Task: estimate the DFT (PBEsol) result for La3As2 (space group C2/m, monoclinic).
Answer: density of states within about 0.4 eV of the Fermi energy 0.884 states/eV per atom and maximum zone-centre vibrational frequency of the computational cell 177.3 cm-1

Q: What does r²SCAN+SOC give for A15 Mo3Ge (space group Pm-3n)?
A: The density of states within about 0.4 eV of the Fermi energy is 0.473 states/eV per atom.

Q: What does DFT-LDA give for Pt2SOTe2 (space group Cm, monoclinic)?
A: The density of states within about 0.4 eV of the Fermi energy is 0.297 states/eV per atom.

Task: estimate the r2SCAN meta-GGA result for CoGe2 (space group Cmce, orthorhombic) ((001) in-plane biaxial strain of +1.5%, no out-of-plane cell relaxation).
Answer: density of states within about 0.4 eV of the Fermi energy 0.421 states/eV per atom, energy relative to the unstrained structure 6.589 meV/atom and mean in-plane stress (negative in compression) 4.744 GPa